First-principles data

| Compound | Space group | Case | Method | Remark | Result |
|---|---|---|---|---|---|
| Ni2FeMn | Imm2 | - | DFT (PBEsol) | - | volume 11 Å³/atom |
| SnSi4C5 | Imm2 | -0.5% biaxial strain in the (001) plane | DFT (PBEsol) | doubtful | static permittivity 11 |
| Bi2Rb | Fd-3m | on the lattice of CsBi2 | PBEsol+D3(BJ) | doubtful: the k-mesh, or the interpolation on it, may be too coarse | density of states within about 0.2 eV of the Fermi level 0.657 states/eV per atom |
| Tl2SbBi | P4/mmm | +1% uniaxial strain along [001] | optB88-vdW | - | density of states within about 0.2 eV of the Fermi level 0.510 states/eV per atom; mean Fermi velocity 6.383 10⁵ m/s |
| Al5Co4NbTi2 | Pm | -1.5% biaxial strain in the (100) plane | DFT (PBEsol) | - | volume 13 Å³/atom |
| InBi | P4/nmm | -1.2% uniaxial strain along [001] | PET-OMat-S (machine-learned potential) | - | lowest optical phonon at the zone centre (negative if imaginary) 29.18 cm⁻¹ |
| MgPbCSe | R3m | - | DFT (PBEsol) | - | density of states within about 0.2 eV of the Fermi level 0.264 states/eV per atom; mean Fermi velocity 2.686 10⁵ m/s |
| nickel sulphide | Fm-3m | -0.5% biaxial strain in the (001) plane | DFT (r2SCAN) | - | density of states at the Fermi level 0.608 states/eV per atom; mean Fermi velocity 7.239 10⁵ m/s; energy relative to the unstrained cell 0.801 meV/atom; mean in-plane stress, positive in tension -1.644 GPa |
| TiFeLa2O6 | P4/mmm | - | DFT (LDA) | - | computed band gap 0.0 eV |
| Hf2ZrWC4 | C2/m | -1% biaxial strain in the (100) plane | SevenNet-l3i5 (machine-learned potential) | - | energy relative to the unstrained cell 3.510 meV/atom; mean in-plane stress, positive in tension -4.680 GPa |
| TaW2Mo | Pmmm | - | PET-MAD-S 1.6 (machine-learned potential) | - | bulk modulus 203 GPa |
| Ni3Pb2S2 | R-3m | +3% biaxial strain in the (0001) plane, other dimensions held | DFT (r2SCAN) | - | mean distance to the nearest neighbour 2.368 Å; shortest distance from S to its first shell of neighbours 2.171 Å; longest distance from S to its first shell of neighbours 2.171 Å |